First-principles data

Calculations on CuMg2InSe4 in I-42m with HSE06 with spin-orbit coupling yield a HSE06 band-gap energy (SOC included) of 1.82 eV, a ΔSO (HSE06+SOC) of 0.225 eV, a VBM spin splitting (HSE06) of 0.000 meV, a HSE06 k-linear spin-splitting coefficient at the VBM of 0.09 eV Å, a Rashba contribution to the spin texture at the valence band edge (HSE06) of 0.00 % and a HSE06 spin splitting at the conduction band minimum of 0.000 meV.
With HSE06 with spin-orbit coupling, we obtain for Ag2HgSnTe3S in Cm a HSE06 band-gap energy (SOC included) of 0.40 eV, a VBM spin splitting (HSE06) of 129 meV, a HSE06 k-linear spin-splitting coefficient at the VBM of 1.75 eV Å, a Rashba contribution to the spin texture at the valence band edge (HSE06) of 50 %, a single-axis spin fraction at the valence band edge in HSE06 of 99 % and an overall single-axis fraction of the VBM spin texture (HSE06) of 82 %.
Calculations on Ge3C6O6N2H14 in P21212 with HSE06 with spin-orbit coupling yield a HSE06 band-gap energy (SOC included) of 5.55 eV, a VBM spin splitting (HSE06) of 4 meV, a HSE06 spin splitting at the conduction band minimum of 0.000 meV, a HSE06 linear spin-splitting constant α_CBM of 0.00 eV Å, a Rashba character of the spin texture around the conduction band minimum in HSE06 of 0.00 % and a valley splitting at the valence band maximum (HSE06) of 0.000 meV.